Crystal & Symmetry & System & Theory & Remark & Result \\
\hline
Cd2OS & No. 33 & - & r²SCAN+rVV10 & - & total magnetic moment per atom 0.00 μ_B/atom \\
AgInTe2 & I-42d & (110) surface & RPBE & on (110), C next to In, O to In and Te & RPBE activation energy for CO2 dissociation from the gas phase 2.811 eV; RPBE energy of the CO2 dissociation transition state relative to the gas-phase molecule and clean surface 2.81 eV \\